First-principles data

substrate-free ZrO$_2$ film with a thickness of 8 cation layers, cut parallel to the (011) plane of the polar Pca21 crystal, polarization axis c, -3% applied biaxial strain, 1 OH⁻ bound to the positively poled surface and as many H⁺ to the negatively poled one per 36 Å² cell; LDA on r2SCAN+rVV10 geometries (remark: not checked against measurements); energy of the bulk counterpart under the same strain above the strain-free bulk P21/c phase: 64.5 meV per cation
isolated slab with 6 metal-atom layers built from bulk antipolar Pbca HfO$_2$ in the (100) orientation, indices based on a 10.0 × 5.2 × 5.0 Å unit cell, +3% in-plane biaxial strain, no adsorbates; one-shot HSE06 on r2SCAN+rVV10 orbitals and geometries (remark: not checked against measurements); energy of the bulk counterpart under the same strain above the strain-free bulk P21/c phase: 138.2 meV per cation
isolated slab with 6 metal-atom layers built from bulk antipolar Pbca Hf$_{0.5}$Zr$_{0.5}$O$_2$ in the (100) orientation, Miller indices referred to a 10.0 × 5.2 × 5.1 Å cell, alternating Hf and Zr planes, under -3% biaxial strain, clean surfaces; r2SCAN on r2SCAN+rVV10 geometries (remark: not checked against measurements); energy of the bulk counterpart under the same strain above the strain-free bulk P21/c phase: 136.5 meV per cation